α-cristobalite SiO$_2$(101) with 4.9 Q3 silanols (single Si-OH) per nm², reaction O-Mn(iPr-amd)* + H2O + H2O → O-Mn(OH)* + HiPr-amd + H2O (co-reactant's ligand exchange; following O-H* + Mn(iPr-amd)2 → O-Mn(iPr-amd)* + HiPr-amd; the grafted Mn is bonded to one O and one OH of the surface; iPr-amd = N,N'-diisopropylacetamidinato), 1.63 nm² supercell; transition-state theory on HSE06-D3(BJ)//r2SCAN+rVV10 (remark: r2SCAN+rVV10 missed its lab check on barriers; a barrierless path may exist; a lower path may exist; the products lie above the transition state); log10 of the rate constant of crossing the barrier in s⁻¹ (from the adsorbed state, 100 °C) 7.0; log10 of the rate constant of crossing the barrier in s⁻¹ (from the adsorbed state, 200 °C) 8.0; log10 of the rate constant of crossing the barrier in s⁻¹ (from the adsorbed state, 300 °C) 8.6; log10 of the rate constant of crossing the barrier in s⁻¹ (from the adsorbed state, 400 °C) 9.0